PBEsol on HSE06 geometries predicts that Mn on Ga's site next to interstitial Li in wurtzite GaN (space group P63mc) (charge +1, spin 2, about C1 symmetry, nucleus: Ga with 4 N at 1.88 to 2.00 Å and 1 Li at 2.33 Å, 3.39 Å from the atom with the most spin) has an e²qQ/h for ⁶⁹Ga of -24.2 MHz and a ∫(ρ↑ − ρ↓) dV over the atom's Voronoi cell of 0.017 electrons.
BEEF-vdW on rescaled rev-vdW-DF2 geometries predicts that F occupying a subsurface interstitial site under the tetragonal MoSi2(110) surface with mixed Mo/Si termination (most favorable subsurface site in the 2.15–4.3 Å depth range for the most weakly adsorbed atom at a coverage of 5.6 F atoms per nm² (3 per supercell), the rest left on the surface) (remark: the same calculation in rev-vdW-DF2 missed its lab check on pure metals; run without spin, though it may be magnetic; metastable, as a structure with a displaced host atom lies over 1 eV lower) has an energy relative to the adsorbed state F* of 5.21 eV.
LAK on r²SCAN geometries predicts that an O atom (bonded to 3 Ga; 3.18 Å from the defect) at an O vacancy (charge 0; the missing O was bonded to 2 In and 1 Ga; nearest metals Ga at 1.4 Å, In at 2.1 Å, In at 2.5 Å, Ga at 2.9 Å and Ga at 3.3 Å) in amorphous In-Ga oxide (In:Ga = 1:2) (remark: such values missed their lab check; a learned potential made the glass) has a C_Q(¹⁷O) of 5.49 MHz.
RPBE//rev-vdW-DF2 gives the reaction Zr(CH3)2Cp2* → Zr(CH3)2(Cp)* + (Cp)* on Al-terminated D023-ZrAl3(110) (remark: this method puts whole depositions too far uphill) a ΔE_rxn (species adsorbed separately) of -0.30 eV.
G0W0@ωB97X-D3(BJ)//ωB97X-D3(BJ) gives gaseous CHF2I (name: difluoroiodomethane) a binding energy of the occupied level numbered 1 from the HOMO, degenerate sets counted once of 10.4 eV, a binding energy of the occupied level numbered 2 from the HOMO, degenerate sets counted once of 10.4 eV, a binding energy of the occupied level numbered 3 from the HOMO, degenerate sets counted once of 12.4 eV, a binding energy of the occupied level numbered 4 from the HOMO, degenerate sets counted once of 15.5 eV, a binding energy of the occupied level numbered 5 from the HOMO, degenerate sets counted once of 15.6 eV and a binding energy of the occupied level numbered 6 from the HOMO, degenerate sets counted once of 16.3 eV.
HSE predicts that a Zr atom occupying a Hf lattice site paired with a Nb atom occupying a Hf lattice site (Zr_Hf–Nb_Hf) in monoclinic HfO2 (charge 0, spin 1/2, about C1 symmetry, nucleus: O with 1 Nb at 2.00 Å and 2 Hf at 2.07 to 2.13 Å, 2.0 Å from the atom with the most spin) has a ¹⁷O Fermi contact term of 4.03 MHz, a ¹⁷O dipolar hyperfine coupling T (A∥ = a_iso + 2T) of -3.78 MHz, a ∫(ρ↑ − ρ↓) dV over the atom's Voronoi cell of 0.028 electrons, a spin-up minus spin-down s occupation in the atom's PAW sphere of -0.001 electrons and a local p-channel spin population (PAW-sphere projection) of 0.002 electrons.
r²SCAN gives an F-decorated As vacancy near the Al2O3 interface on the In-terminated InAs(001) surface (2.0 Å below interface 1 on the InAs side, top Al2O3/cation-terminated InAs(001) interface) (remark: one site in one model; a nearby site is lower; a lower state of another sort isn't counted; includes a wider rearrangement of the stack; the defect moves or rebonds away from this site; its depth differs with its charge; not checked against measurements) a binding energy of F relative to a free F atom (positive if bound), charge state +1 before and after binding of 3.93 eV, a binding energy relative to an isolated F atom (positive if bound) with the Fermi level at the valence band maximum of InAs of 4.46 eV, an E_bind(F) (isolated-atom reference, exothermic positive, E_F at midgap of InAs) of 4.46 eV and an energy released on binding a free F atom with the Fermi level at the bottom of the InAs conduction band of 4.46 eV.
B3LYP-D4/C-PCM gives the first transition state in the aqueous cleavage of the Si-C bond of Si(OH)-CH2 at a corner of the cage Si4(CH2)6, whose other corners bear H (a cluster model of SiC) by water (3 further explicit waters, in pure water, dissociative path; at this point: Si-C breaks and 3 H transfers) a distance between the central Si and the leaving C of 2.060 Å and an imaginary frequency magnitude of 1157 cm^-1.
LAK on r²SCAN geometries gives an O atom (bonded to 1 In and 2 Ga; 4.00 Å from the defect) at an O vacancy holding one H (charge +1; as H on metal; the missing O was bonded to 1 In, 1 Ga and 1 Zn; nearest metals In at 1.7 Å, Zn at 2.1 Å, Ga at 2.4 Å, In at 3.2 Å and In at 3.4 Å) in non-crystalline In–Ga–Zn oxide with [In]:[Ga]:[Zn] = 2:3:1 (remark: such values missed their lab check; a learned potential made the glass; includes a lasting rearrangement of the glass) a C_Q(¹⁷O) of 3.74 MHz.
harmonic transition-state theory on r²SCAN+rVV10//rev-vdW-DF2 predicts that the reaction Ni(iPr-amd)2* + H* → Ni(iPr-amd)* + HiPr-amd* on Si-terminated NiSi2(111) (HiPr-amd: N,N'-diisopropylacetamidine, iPr-amd: N,N'-diisopropylacetamidinate) (remark: the same calculation in rev-vdW-DF2 missed its lab check on barriers; the path may rise further; only an estimate, as no saddle converged) has a log10 of the site-normalized forward rate constant in s⁻¹ at unit coverages, 200 °C of -4.3, a log10 of the site-normalized forward rate constant in s⁻¹ at unit coverages, 300 °C of -1.4, a log10 of the site-normalized forward rate constant in s⁻¹ at unit coverages, 400 °C of 0.7 and a log10 of the site-normalized backward rate constant in s⁻¹ at unit coverages, 300 °C of -16.4.
r²SCAN on HSE06 geometries gives a Mg atom occupying a Si lattice site paired with a Ga atom occupying a Si lattice site (Mg_Si–Ga_Si) in alpha-quartz SiO2 (space group P3221) (charge 0, spin 1/2, about C1 symmetry, nucleus: Si with 4 O at 1.60 to 1.62 Å, 3.58 Å from the atom with the most spin) a ∫(ρ↑ − ρ↓) dV over the atom's Voronoi cell of 0.000 electrons.
r²SCAN+rVV10 on rev-vdW-DF2 geometries predicts that an ordered monolayer of the amine C12H27N (R-NH2 → RNH2*, R = dodecyl) on adsorbate-free hexagonal-phase La2O3(0001) (2-molecule cell, 2.99 molecules/nm²) (remark: not checked against measurements) has a per-molecule reaction energy ΔE_r (from the uncoated surface and gaseous reactant, ΔE_r < 0 favorable) of -1.67 eV.